Computed values

When Ga4Ir5Y2 (Fmmm) is calculated with r2SCAN, the reflectance at 450 nm is 52 %, the reflectance at 550 nm is 53 %, the reflectance at 633 nm is 55 % and the reflectance at 650 nm is 55 %.
When InPbKF6 (Imma) is calculated with r2SCAN, the theoretical lowest direct bandgap including spin-orbit interaction is 3.98 eV.
When Cs2RuBr6 (Fm-3m) is calculated with r2SCAN+rVV10, the Ru quadrupolar coupling constant C_Q (absolute value) is 229 MHz, the highest pure quadrupole resonance frequency of ruthenium is 68.7 MHz, the V_zz(Br) is 38.2 ×10²¹ V/m², the asymmetry parameter of the electric field gradient at Br is 0.26, the Br quadrupolar coupling constant C_Q (absolute value) is 285 MHz and the highest pure quadrupole resonance frequency of bromine is 144 MHz.
When alpha-quartz-type BPO4 is calculated with r2SCAN, the C11 is 178 GPa, the C12 is 38.3 GPa, the C13 is 49.1 GPa, the C33 is 243 GPa, the C44 is 118 GPa and the C14 is 11.7 GPa.
When CuSbOS (Pbcm) is calculated with HSE06, the theoretical E_g^dir is 1.57 eV, the theoretical E_g^SOC is 1.53 eV and the theoretical lowest direct bandgap including spin-orbit interaction is 1.55 eV.
When CaPdGaGe2 (I4mm) is calculated with r2SCAN, the C11 is 118 GPa, the C12 is 50.8 GPa, the C13 is 68.0 GPa, the C33 is 122 GPa, the C44 is 21.4 GPa and the C66 is 24.5 GPa.
We ran r2SCAN+rVV10 on AgMgTe2 (Amm2) and found that its Ag 4d partial density of states at the Fermi level per eV per Ag atom is 0.16, its Te 5s partial density of states at the Fermi level per eV per Te atom is 0.007 and its Te 5p partial density of states at the Fermi level per eV per Te atom is 0.65.
When CuSrBaTe3 (Cmcm) is calculated with r2SCAN+rVV10, the 400–700 nm absorption cross section per volume of a sphere in water in the small-particle limit is 2.4 μm²/μm³ and the 700–1350 nm absorption cross section per volume of a sphere in water in the small-particle limit is 14 μm²/μm³.
When NpBaK2F8 (I-4m2) is calculated with r2SCAN+U, the energy separation between the spin-up and spin-down valence band maxima is 1.97 eV and the fully spin-polarised energy range at the bottom of the conduction band is 1.00 eV.
When TmAgP2Se6 (P-31c) is calculated with r2SCAN+rVV10, the shear modulus of elasticity is 14.7 GPa, the Young modulus is 37.4 GPa, the lateral contraction ratio ν is 0.27, the mass per unit volume is 5.38 g cm⁻³, the bulk modulus of elasticity is 23.7 GPa and the elastic anisotropy (universal index) is 1.3.
We ran HSE06 on C4H8Br4Si (P-42_1c) and found that its theoretical band gap is 5.5 eV.
When PuCs2Cl4 (I4/mmm) is calculated with r2SCAN+rVV10, the theoretical band gap is 0.0 eV.
When Ru2DyP2 (I4/mmm) is calculated with r2SCAN, the resistivity × MFP, worst axis is 19.7 ×10⁻¹⁶ Ω m².
We ran r2SCAN on TiScP (P4/nmm) and found that its net spin moment is 0.1 μB/atom.
When Sn4AuPt3Y2 (P-4m2) is calculated with r2SCAN, the CIELAB lightness L* is 75, the CIELAB a* is 1, the CIE b* is 3 and the C* value in CIELAB color space is 3.
We ran r2SCAN+rVV10 on Pa2SrCl11 (I4/mcm) and found that its shortest Pa–Cl bond length is 2.46 Å and its shortest Sr–Cl bond length is 3.06 Å.
When HfFe4Cu (F-43m) is calculated with r2SCAN, the magnitude of the spin contribution to the hafnium magnetic moment in the presence of SOC is 0.49 μB, the magnitude of the spin contribution to the iron magnetic moment in the presence of SOC is 2.57 μB and the net μ_spin (SOC) is 9.10 μB per formula unit.
We ran r2SCAN+rVV10 on VSrKSe4 (P2_1/m) and found that its b-axis electron effective mass is 0.86 m₀, its effective electron mass at 4° to the [10−1] direction is 2.1 m₀ and its effective electron mass at 12° to the [101] direction is 3.9 m₀.
When GaSr2Si (Amm2) is calculated with r2SCAN, the ε_1 at 633 nm is 6.3 and the imaginary part of the dielectric function at 633 nm is 17.
We ran r2SCAN on Sr3Zn2Si4 (C2/m) and found that its shear modulus of elasticity is 47.8 GPa, its Young modulus is 113 GPa, its lateral contraction ratio ν is 0.18, its mass per unit volume is 3.99 g cm⁻³, its bulk modulus of elasticity is 57.8 GPa and its elastic anisotropy (universal index) is 0.26.
We ran r2SCAN on Ga2Ir4NiMg (P4/mmm) and found that its magnitude of the spin contribution to the nickel magnetic moment in the presence of SOC is 1.14 μB, its magnitude of the spin contribution to the iridium magnetic moment in the presence of SOC is 0.24 μB and its net μ_spin (SOC) is 2.05 μB per formula unit.
We ran r2SCAN on Ag4Sb (I4/m) and found that its interband imaginary permittivity ε″ at 3 eV is 9.2 and its interband imaginary permittivity ε″ at 5 eV is 5.1.
We ran r2SCAN+U on VCr2O5 (I4_1/amd) and found that its shortest V–O bond length is 1.76 Å and its shortest Cr–O bond length is 1.97 Å.
We ran r2SCAN on Au6MgCa5 (Immm) and found that its resistivity × MFP, worst axis is 16.7 ×10⁻¹⁶ Ω m².